[optB88-vdW//rev-vdW-DF2] reaction Ru(acac)* + O* → Ru* + CH3C(O)2CHC(CH3)O* on Ru(10-15), acac: acetylacetonate (remark: this method puts whole depositions too far uphill): reaction energy (each species adsorbed separately) = 0.88 eV
[r2SCAN+rVV10] hydroxylated m-HfO2(001) with 7.6 bridging OH/nm², band of the antisymmetric Hf-O stretch of O bonded to three Hf (mixed with the skeletal bend at Hf bonded to seven O; the 3rd highest in wavenumber of 3 such; one mode per cell) at the reacting site after the step O-H* + HfCl4 → O-HfCl3* + HCl, cell area 1.1 nm² (remark: such values missed their lab check in r2SCAN+rVV10; the product may have lower forms; less sure, as it couples to atoms that were held): harmonic wavenumber = 513 cm-1, harmonic wavenumber with D in place of H = 509 cm-1